crystal, space group, case, method, remark, result
Al1 As1 Bi1 In1, "Pmm2, No. 25", -3% equibiaxial strain in (100), PBEsol+D3, -, "energy relative to the unstrained cell 16.18 meV/atom; mean in-plane stress, positive in tension -2.896 GPa"
Sb2Se3, Pnma, "-4.5% uniaxial strain along [001], other dimensions held", PET-OMat-S+D3(BJ) (machine-learned potential), -, "energy relative to the unstrained cell 10.90 meV/atom; uniaxial stress, positive in tension -3.105 GPa"
4H hexagonal Ag, -, under +1.5% shear between [0001] and [11-20], PET-OMAD-S (machine-learned potential), -, energy relative to the unstrained cell 0.480 meV/atom; shear stress 0.597 GPa
ordered Ge0.25Si0.75O2, "C2/m, No. 12", +1% equibiaxial strain in (100), rigid-ion Morse (force field), -, "energy relative to the unstrained cell 3.172 meV/atom; mean in-plane stress, positive in tension 5.821 GPa"
tetragonal rutile SnO2, -, "under biaxial strain of +2% in the (110) plane, other dimensions fixed", DFT-LDA, -, "energy relative to the unstrained cell 15.20 meV/atom; mean in-plane stress, positive in tension 9.873 GPa"
Mo2 S4 Se2 W1, "Cm, No. 8", under uniaxial strain of -0.75% in the [010] direction, PET-OMat-S+D3(BJ) (machine-learned potential), -, "energy relative to the unstrained cell 0.601 meV/atom; uniaxial stress, positive in tension -1.433 GPa"
alpha-GaN, -, "under uniaxial strain of +1% in the [11-20] direction, other dimensions fixed", Stillinger-Weber (force field), -, "energy relative to the unstrained cell 1.260 meV/atom; uniaxial stress, positive in tension 3.538 GPa"
ordered Sn0.125Ge0.875, "Cm, No. 8", under +4.5% shear between [010] and [100], PET-OMat-S (machine-learned potential), -, energy relative to the unstrained cell 4.677 meV/atom; shear stress 1.302 GPa
MgZn3O4, P3m1, +4.5% uniaxial strain along [0001], rigid-ion Morse (force field), -, "energy relative to the unstrained cell 7.645 meV/atom; uniaxial stress, positive in tension 5.182 GPa"
cuprite (Cu2O), -, "under uniaxial strain of +3% in the [111] direction, other dimensions fixed", PET-OMat-S (machine-learned potential), -, "energy relative to the unstrained cell 3.529 meV/atom; uniaxial stress, positive in tension 2.738 GPa"
Cd2 Se1 Te2 Zn1, "Imm2, No. 44", +2% equibiaxial strain in (100), DFT-LDA, -, "energy relative to the unstrained cell 6.265 meV/atom; mean in-plane stress, positive in tension 1.697 GPa"
Al1 Ga1 O3, "R3c, No. 161", +2.4% equibiaxial strain in (0001), PET-OMat-S (machine-learned potential), -, "energy relative to the unstrained cell 15.63 meV/atom; mean in-plane stress, positive in tension 10.78 GPa"
Bi1 Sn1, "I-4m2, No. 119", +2.4% equibiaxial strain in (100), r2SCAN meta-GGA, doubtful, energy relative to the unstrained cell 6.916 meV/atom
cubic ZnTe, -, "under biaxial strain of +2.4% in the (001) plane, other dimensions fixed", DFT (PBE), -, "energy relative to the unstrained cell 9.158 meV/atom; mean in-plane stress, positive in tension 2.077 GPa"
ordered Ga0.75Al0.25As, "Cm, No. 8", -4.5% equibiaxial strain in (010), DFT-LDA, -, "energy relative to the unstrained cell 44.18 meV/atom; mean in-plane stress, positive in tension -6.801 GPa"
As1 La1 Te1, "Pnma, No. 62", "under biaxial strain of +3.6% in the (001) plane, other dimensions fixed", DFT (PBE), -, "energy relative to the unstrained cell 29.90 meV/atom; mean in-plane stress, positive in tension 4.268 GPa"
CrB-type CaSi, -, under uniaxial strain of -2% in the [010] direction, SevenNet-l3i5 (machine-learned potential), -, "energy relative to the unstrained cell 2.573 meV/atom; uniaxial stress, positive in tension -1.762 GPa"
WZ InP, -, under uniaxial strain of +2.4% in the [0001] direction, DFT (PBEsol), -, "energy relative to the unstrained cell 5.138 meV/atom; uniaxial stress, positive in tension 2.716 GPa"
Cd1 O1, "F-43m, No. 216", "under biaxial strain of +1.5% in the (001) plane, other dimensions fixed", DFT-LDA, -, "energy relative to the unstrained cell 5.017 meV/atom; mean in-plane stress, positive in tension 3.264 GPa"
ordered Ga0.75Al0.25N, "Cm, No. 8", under uniaxial strain of -1.2% in the [001] direction, PET-OMAD-S (machine-learned potential), -, "energy relative to the unstrained cell 1.399 meV/atom; uniaxial stress, positive in tension -3.321 GPa"
Br1 Ge1 I1, -, "2D form, under an in-plane biaxial strain of +1%", r2SCAN meta-GGA, -, "energy relative to the unstrained cell 0.958 meV/atom; mean in-plane stress, positive in tension 0.331 N/m"
Ag1 Zr2, "I4/mmm, No. 139", "under uniaxial strain of +2% in the [100] direction, other dimensions fixed", MACE-MPA-0 (machine-learned potential), -, "energy relative to the unstrained cell 4.065 meV/atom; uniaxial stress, positive in tension 3.035 GPa"
ZrWSn2Se4S4, C2/m, -0.75% biaxial strain in the (100) plane, MACE-MPA-0 (machine-learned potential), -, "energy relative to the unstrained cell 0.661 meV/atom; mean in-plane stress, positive in tension -0.568 GPa"
Al1 Co1 Mn1 Nb1, "F-43m, No. 216", -1.5% equibiaxial strain in (001), r2SCAN meta-GGA, -, "energy relative to the unstrained cell 8.074 meV/atom; mean in-plane stress, positive in tension -6.790 GPa"
B1 Ba2 Cl17 Zr6, "I4/m, No. 87", +1.2% equibiaxial strain in (110), DFT (PBEsol), -, "energy relative to the unstrained cell 0.659 meV/atom; mean in-plane stress, positive in tension 0.603 GPa"
LaThRu6B4, P6/mmm, -3% biaxial strain in the (10-10) plane, MACE-MPA-0 (machine-learned potential), -, "energy relative to the unstrained cell 27.13 meV/atom; mean in-plane stress, positive in tension -10.96 GPa"
B2 FeRh, Pm-3m, -3% biaxial strain in the (001) plane, PET-OMat-S (machine-learned potential), -, "energy relative to the unstrained cell 5.572 meV/atom; mean in-plane stress, positive in tension -2.484 GPa"
ordered Ba0.5Sr0.5Bi3, "P4/mmm, No. 123", under uniaxial strain of -3% in the [100] direction, DFT (PBE), doubtful, energy relative to the unstrained cell 1.127 meV/atom
ordered W0.25Mo0.75S1.25Se0.75, "Cm, No. 8", -0.75% equibiaxial strain in (100), PBE+D3(BJ), -, "energy relative to the unstrained cell 1.692 meV/atom; mean in-plane stress, positive in tension -2.010 GPa"
B4 Co1 Fe2 Ni1, "Pm, No. 6", -0.5% equibiaxial strain in (100), MACE-MPA-0 (machine-learned potential), -, "energy relative to the unstrained cell 0.527 meV/atom; mean in-plane stress, positive in tension -2.206 GPa"
TaTi2C2Si, P-6m2, +1.6% uniaxial strain along [11-20], SevenNet-0 (machine-learned potential), -, "energy relative to the unstrained cell 2.111 meV/atom; uniaxial stress, positive in tension 3.391 GPa"
Bi1 Hf2 K1 O6, "Pmm2, No. 25", "under uniaxial strain of +3% in the [100] direction, other dimensions fixed", PET-OMat-S (machine-learned potential), -, "energy relative to the unstrained cell 9.181 meV/atom; uniaxial stress, positive in tension 6.510 GPa"